Computed values

- LiNbOsSn(1 1 0) surface in F4̄3m, 11.1 Å thick layer: HSE06 (remark: doubtful: it includes the strain energy of another functional's geometry) surface energy σ 2.25 J m⁻²
- Hf₅TaFe₄(1 1 0) surface in P4/mmm, 8.8 Å thick layer: HSE06 average DOS within approximately ±0.2 eV of the Fermi level 0.570 states/eV per atom
- SrHN(1 1 0) surface in I4mm, 10.6 Å thick layer: rev-vdW-DF2 calculated Eg 0.73 eV
- Y₂Pt₄CuGe₃ in P4̄m2: HSE12 average DOS within approximately ±0.4 eV of the Fermi level 0.369 states/eV per atom
- SrIrCoSi₂ in I4̄m2, Mn atom occupying a Co lattice site (Mn_Co), 1 out of 5: PBEsol substitutional energy 0.53 eV
- Zr₂SnWS₆Se₂ in Cm: PET-MAD-S 1.6 (machine-learned potential) (remark: doubtful: it includes the strain energy of another functional's geometry) enthalpy of formation -1.08 eV/atom
- tin disulfide in Fd3̄m, I atom occupying a S lattice site (I_S), 1 out of 32: HSE06 (remark: doubtful) substitutional energy 0.97 eV
- Ni2GaGe2 in Pmmn, (100) surface, 8.0 Å film: r2SCAN+rVV10 surface energy σ 1.12 J m⁻²
- Mg₅MnPt₆(0 0 1) surface in Immm, 12.4 Å thick layer: HSE06 (remark: doubtful: it includes the strain energy of another functional's geometry) surface energy σ 1.55 J m⁻²
- Y₈Si₃Te₃Se in R3̄m, neutral interstitial H atom (Hᵢ), 30-site supercell, all Δμ = 0 relative to the elemental phases: r2SCAN formation enthalpy -0.59 eV
- TiTaW₂(1 1 0) surface in F4̄3m, 4.5 Å thick layer: HSE06 average DOS within approximately ±0.2 eV of the Fermi level 1.042 states/eV per atom
- vacancy-ordered double perovskite rubidium hafnium chloride, neutral interstitial H atom (Hᵢ), supercell size: 36 atoms: HSE06 calculated maximum gap around the Fermi energy 4.435 eV, calculated energy separation between the highest filled and lowest empty states 0.616 eV, total spin magnetic moment of the cell 1 μB, largest local magnetic moment (spin contribution) 0.230 μB